| compound | symmetry | system | functional | remark | energy of substitution [eV] |
|---|---|---|---|---|---|
| Sc2GaAl3N6 | P4mm | Ca substituting for Sc (site 1 of 2), 1 in 8 | SCAN+rVV10 | doubtful: it includes the strain energy of another functional's geometry | 4.47 |
| chalcopyrite CdGeP2 | I-42d | Bi substituting for P, 1 in 16 | DFT-LDA | doubtful: it includes the strain energy of another functional's geometry | 1.15 |
| Rh<sub>7</sub>Pt<sub>5</sub> | C2/m, No. 12 | Au<sub>Rh</sub> (next to 5 Pt and 7 Rh), 1 in 21 | SevenNet-0 (machine-learned potential) | - | 0.54 |
| Hf<sub>2</sub>Cr<sub>3</sub>Si | P6<sub>3</sub>/mmc, No. 194 | La<sub>Hf</sub>, 1 in 12 | HSE | doubtful: it includes the strain energy of another functional's geometry | 2.92 |